Compound & Symmetry & Case & Method & Remark & Result \\
\hline
monoclinic AlIn$_3$P$_2$Sb$_2$ & Pm, No. 6 & Sn$_\text{In}$ (site 3 of 3), 1 in 12 & HSE06 hybrid DFT & - & computed largest gap near E$_F$ 0.422 eV; computed HOMO-LUMO energy gap ΔE$_{HL}$ 0.000 eV \\
Ba2InSbO6 & Fm-3m & - & DD-RSH-CAM & - & computed largest gap near E$_F$ 3.561 eV; computed HOMO-LUMO energy gap ΔE$_{HL}$ 3.561 eV \\
orthorhombic Al$_5$Ga$_2$N$_7$ & Imm2, No. 44 & - & LAK & - & computed largest gap near E$_F$ 4.083 eV; computed HOMO-LUMO energy gap ΔE$_{HL}$ 4.083 eV \\
hexagonal Fe$_3$Si & P6$_3$/mmc, No. 194 & (0001) surface plane, 4.1 Å film & r2SCAN meta-GGA & doubtful & element-resolved orbital moment for the most magnetic element 0.055 μB \\
A15 IrNb$_3$ & - & Au$_\text{Nb}$, 1 in 24 & PET-MAD-S 1.6 (machine-learned potential) & - & substitutional energy 0.51 eV \\
Nb6PtGa & I4/mmm & (100) surface, 11.9 Å film & DFT (PBEsol) & - & surface energy σ 2.21 J/m2 \\
monoclinic Al$_2$GaTe$_3$ & C2/m, No. 12 & Si$_\text{Al}$ (next to 1 Al and 3 Te), 1 in 12 & TM & - & computed largest gap near E$_F$ 1.269 eV; computed HOMO-LUMO energy gap ΔE$_{HL}$ 0.000 eV \\
rhombohedral AlCo$_2$Fe$_2$ & R-3m, No. 166 & (10-11) surface plane, 9.9 Å film & DFT (PBEsol) & - & net magnetic moment μ 1.57 μB/atom \\
hexagonal Al$_3$ZnSc$_3$Ge$_2$ & P-62m, No. 189 & (10-10) surface plane, 11.7 Å film & HISS & - & workfunction 3.30 eV \\
orthorhombic IrRuY$_8$Se$_6$ & Immm, No. 71 & - & r2SCAN meta-GGA & - & formation energy -1.69 eV/atom \\
monoclinic Mo$_2$V$_5$ & C2/m, No. 12 & (100) surface plane, 9.0 Å film & DFT-LDA & - & near-Fermi-level density of states (DOS, window half-width ≈ 0.2 eV) 1.053 states/eV per atom \\
tetragonal AuNbTi & P4/nmm, No. 129 & (100) surface plane, 8.3 Å film & rMS-RPBEl & - & workfunction 3.60 eV \\
rhombohedral Ba$_4$As & R-3m, No. 166 & Rb$_\text{Ba}$ (12-fold site), 1 in 28 & r2SCAN meta-GGA & - & substitutional energy 0.02 eV \\
trigonal Al$_3$CuY$_2$ & P3m1, No. 156 & (11-20) surface plane, 8.9 Å film & HISS & - & near-Fermi-level density of states (DOS, window half-width ≈ 0.2 eV) 0.499 states/eV per atom \\
Th3P4-type Th$_3$Sb$_4$ & - & Ge$_\text{Sb}$, 1 in 16 & N12 & - & substitutional energy 0.63 eV \\
Cs2HfCl4Br2 & C2/m & (010) surface, 14.7 Å film & DFT (PBEsol) & - & CBM depth below vacuum 3.07 eV \\